Computed values

Calculations on tetragonal yttrium titanium antimonide YTiSb (space group P4/nmm) with DFT-r2SCAN yield a mean density of states in a window of roughly ±0.2 eV centred on EF of 0.911 states/eV per atom, an orientationally averaged unscreened plasma frequency of 2.962 eV, a free-carrier plasma energy in the ab plane of 3.423 eV, a c-axis Drude plasma frequency of 1.700 eV, a (ρλ)_avg over directions of 17.02 10⁻¹⁶ Ω m² and a basal-plane ρλ of 12.78 10⁻¹⁶ Ω m².

With DFT-r2SCAN, we obtain for monoclinic Br3Cs5FH (space group Cm) a V/N of 41.0 Å³/atom.

Calculations on PrMn2Si2 (space group I4/mmm) with DFT-HSE06 yield a mean density of states in a window of roughly ±0.4 eV centred on EF of 0.428 states/eV per atom, a spin polarization near the Fermi level of -23.86 % and a largest on-site spin moment of 3.423 μ_B.

Calculations on anti-Ruddlesden-Popper Ca4Sb2O (space group I4/mmm) (on the lattice of Ca4Bi2O) with r²SCAN0 yield a theoretical bandgap of 2.54 eV.

Calculations on rhombohedral ordered PbSe0.8Te0.2 (space group R-3m) (pressure: 6 GPa) with HISS yield a theoretical bandgap of 0.57 eV.

Calculations on orthorhombic zinc silicide ZnSi (space group Pnma) with DFT-PBEsol yield a ΔEf of 0.24 eV per atom.

With MS-PBEl, we obtain for AgTlSe2 (space group I-42d) (on the lattice of AgInSe2) a theoretical bandgap of 0.00 eV. In experiments on unstrained AgTlSe2 (phase not stated), the band gap is 0.72 eV.

With SevenNet-0 (machine-learned potential), we obtain for tetragonal In-Sc-Ti-Ag compound InScTi2Ag2 (space group I4mm) (remark: doubtful: the cell and its end members may not have kept one structure) an energy of mixing ΔE_mix (reference states: InSc3Ag2 and InTi3Ag2, both in space group P4/mmm) of 38.01 meV atom⁻¹.

With PET-OMat-S (machine-learned potential), we obtain for tetragonal AlAs4BGa2 (space group P-42m) a lowest q = 0 optical phonon frequency ν_opt (minus sign if imaginary) of 76.85 1/cm.

With SevenNet-0 (machine-learned potential), we obtain for Ca2In4SO7 (space group R3m) a ΔEf of -1.86 eV per atom.

With LAK, we obtain for tetragonal manganese palladium copper germanide MnPdCuGe2 (space group I-4m2) a mean density of states in a window of roughly ±0.2 eV centred on EF of 0.307 states/eV per atom, a spin polarization near the Fermi level of 6.15 % and a largest on-site spin moment of 4.152 μ_B.

With DFT-PBEsol, we obtain for tetragonal Ti-Ni-Co compound TiNiCo5 (space group P4/mmm) (using the TiNiPt5 cell parameters) (remark: doubtful) a lowest q = 0 optical phonon frequency ν_opt (minus sign if imaginary) of -58.28 1/cm.

With PBEsol+SOC, we obtain for MgPtCuPb (space group F-43m) a lowest q = 0 optical phonon frequency ν_opt (minus sign if imaginary) of 65.20 1/cm.

Calculations on hexagonal ordered Ba0.5Ca0.5 (space group P63/mmc) (using the BaSr cell parameters) with DFT-r2SCAN yield a phonon-limited basal-plane resistivity at 300 K of 61.40 micro-ohm cm, a phonon contribution to the c-axis resistivity at 300 K of 80.70 micro-ohm cm, an electron-phonon coupling constant λ of 0.338 and an electron mean free path at 300 K of 4.885 nm.

Calculations on orthorhombic strontium yttrium gold sulfide SrYAuS3 (space group Cmcm) with PET-OMat-S (machine-learned potential) (remark: without LO-TO splitting) yield a highest-frequency Γ mode without LO–TO splitting of 298 1/cm.

With SevenNet-0+D3(BJ) (machine-learned potential), we obtain for RbGaGe (space group P63/mmc) a lowest q = 0 optical phonon frequency ν_opt (minus sign if imaginary) of 32.51 1/cm.